Formula, Symmetry, Case, Theory, Remark, Surface energy [J/m²]
SrHN (110) surface, I4mm, 10.6 Å thick film, rev-vdW-DF2, doubtful: it includes the strain energy of another functional's geometry, 0.3
Ta3Cr (110) surface, P4/mmm, 6.7 Å thick film, MS0, doubtful: it includes the strain energy of another functional's geometry, 2.8
AgSbS, Pnma, "(100) surface, 6.2 Å film", PBEsol, -, 0.3
Mg2Ag3In (010) surface, Cmmm, 20.8 Å thick film, r2SCAN, -, 0.7
Mn2Fe5Al, I4/mmm, "(100) surface, 5.8 Å film", HSE06, doubtful: it includes the strain energy of another functional's geometry, 1.3
La5Cu4Zn, P4/mmm, "(101) surface, 7.1 Å film", r2SCAN+rVV10, -, 1.2
MgYAu2, P4/mmm, "(110) surface, 4.8 Å film", LDA, doubtful: it includes the strain energy of another functional's geometry, 1.0
ilmenite-type cobalt titanate (0001) surface, -, 13.8 Å thick film, rigid-ion Morse (force field), -, 1.0